First-principles data

Q: What does r²SCAN+D3(BJ) give for TaBSe (space group No. 166)?
A: The density of states within about 0.4 eV of the Fermi energy is 0.187 states/eV per atom.

Q: What does OFR2 give for Ge-site Pb in ScGe (space group No. 62) (doped with 6.25% lead)?
A: The density of states within about 0.4 eV of the Fermi energy is 0.497 states/eV per atom.

Q: What does LDA give for Ta-site Nb (site 2 of 2) in TaWC (space group No. 164) (doped with 25% niobium)?
A: The density of states within about 0.4 eV of the Fermi energy is 0.365 states/eV per atom.

Task: estimate the r²SCAN+rVV10 result for neutral Ir on the Ag site in Ba2IrAgC (space group No. 123) (30 atoms/cell).
Answer: density of states within about 0.4 eV of the Fermi energy 0.364 states/eV per atom

Task: estimate the LDA result for zeta′-Au5Sn.
Answer: density of states within about 0.4 eV of the Fermi energy 0.275 states/eV per atom

Q: What does PBEsol give for Ba5Ga (space group No. 123)?
A: The density of states within about 0.4 eV of the Fermi energy is 1.385 states/eV per atom.

Q: What does MGGAC give for Cu12AlSn3 (space group No. 187)?
A: The density of states within about 0.4 eV of the Fermi energy is 0.288 states/eV per atom.

Task: estimate the PBEsol result for Ge-site Sn in Y5Ge3C (space group No. 193) (doped with 8.33% tin).
Answer: density of states within about 0.4 eV of the Fermi energy 0.557 states/eV per atom

Q: What does r²SCAN+rVV10 give for a neutral missing Mn atom in TiMnTe4 (space group No. 164) (24 atoms/cell)?
A: The density of states within about 0.4 eV of the Fermi energy is 0.510 states/eV per atom, the spin polarisation near the Fermi level is 16.34 %, the total magnetic moment per cell is 6.548 μ_B and the max. atomic spin moment m_s is 3.384 μ_B.

Q: What does PBEsol give for SrRh2B2N (space group No. 139)?
A: The density of states within about 0.4 eV of the Fermi energy is 0.293 states/eV per atom.

Q: What does r2SCAN give for the neutral Pt self-interstitial in CaLa2Pt2 (space group No. 127) (30 atoms/cell)?
A: The density of states within about 0.4 eV of the Fermi energy is 0.724 states/eV per atom.

Task: estimate the r2SCAN result for a neutral missing Ti atom in Ti2Ir3Pt3 (space group No. 47) (32 atoms/cell).
Answer: density of states within about 0.4 eV of the Fermi energy 0.528 states/eV per atom

Task: estimate the BEEF-vdW result for Bi substituting for Si (site 1 of 4) in WMoSi4C6 (space group P3m1) (1 in 16).
Answer: density of states within about 0.4 eV of the Fermi energy 0.342 states/eV per atom

Task: estimate the HSE06 result for a neutral missing Au atom in Sc4AuSeS2 (space group No. 10) (32 atoms/cell).
Answer: density of states within about 0.4 eV of the Fermi energy 0.448 states/eV per atom

Task: estimate the r²SCAN+D3(BJ) result for neutral Se on the S site (site 3 of 3) in TiPt4S3Se7 (space group No. 156) (45 atoms/cell) (remark: doubtful: the average over energy may be far from the value at the Fermi level itself, and can even change the other way).
Answer: density of states within about 0.4 eV of the Fermi energy 0.203 states/eV per atom

Task: estimate the r²SCAN+SOC result for the neutral Zr self-interstitial in Hf2ZrRh (space group No. 123) (32 atoms/cell).
Answer: density of states within about 0.4 eV of the Fermi energy 0.897 states/eV per atom